{"compound": "molybdenum(IV) telluride (MoTe2)", "system": "2D sheet, two monolayers in the same orientation, tellurium above tellurium", "method": "rev-vdW-DF2", "electron affinity [eV]": 4.02}
{"compound": "tungsten(IV) sulfide (WS2)", "system": "2D sheet, two monolayers stacked with a 180° twist, sulfur over hollow sites", "method": "r2SCAN+rVV10", "electron affinity [eV]": 3.91}
{"compound": "WSSe", "system": "sheet", "method": "PBE+D3(BJ)", "remark": "doubtful", "electron affinity [eV]": 3.23}
{"compound": "BeSiCS", "system": "2D sheet", "method": "PBEsol+D3(BJ)", "remark": "doubtful", "electron affinity [eV]": 4.25}
{"compound": "ordered GaSe0.5S0.5", "system": "2D sheet, bilayer, parallel stacking, S over Ga", "method": "PBE+D3+SOC", "remark": "doubtful", "electron affinity [eV]": 3.73}
{"compound": "Bi2Te3", "system": "sheet", "method": "DFT (LDA)", "electron affinity [eV]": 4.56}
{"compound": "indium(II) selenide (InSe)", "system": "2D sheet, bilayer, one layer rotated by 180°, Se directly above In", "method": "PBE+D3(BJ)", "electron affinity [eV]": 4.55}
{"compound": "molybdenum(IV) selenide (MoSe2)", "system": "2D sheet, bilayer, one layer rotated by 180°, Se directly above Se", "method": "DFT-PBEsol", "electron affinity [eV]": 3.94}
{"compound": "zirconium nitride bromide (ZrNBr)", "system": "2D sheet", "method": "r2SCAN+rVV10", "electron affinity [eV]": 4.68}
{"compound": "MoSeTe", "system": "2D sheet, bilayer, parallel stacking, Te over Se", "method": "PBE+SOC", "remark": "doubtful", "electron affinity [eV]": 4.71}
{"compound": "ordered In0.5Ga0.5Se", "system": "2D sheet, bilayer, parallel stacking, Se over In", "method": "DFT (LDA)", "remark": "doubtful", "electron affinity [eV]": 4.86}
{"compound": "gallium monotelluride (GaTe)", "system": "2D sheet, bilayer, 0° twist, Te at the hollow site", "method": "DFT-r2SCAN", "remark": "doubtful", "electron affinity [eV]": 3.89}
{"compound": "BiSbSe2Te", "system": "2D sheet, bilayer, one layer rotated by 180°, Se directly above Se", "method": "r2SCAN+D3(BJ)", "electron affinity [eV]": 4.56}
{"compound": "indium(II) telluride (InTe)", "system": "2D sheet, bilayer, one layer rotated by 180°, Te directly above In", "method": "PBE+D3(BJ)", "electron affinity [eV]": 4.11}
{"compound": "Bi2SeTe2", "system": "2D sheet, bilayer, one layer rotated by 180°, Te directly above Te", "method": "DFT (LDA)", "remark": "doubtful", "electron affinity [eV]": 5.23}
{"compound": "boron monophosphide (BP)", "system": "2D sheet, two monolayers in the same orientation, boron above boron", "method": "DFT (LDA)", "electron affinity [eV]": 4.80}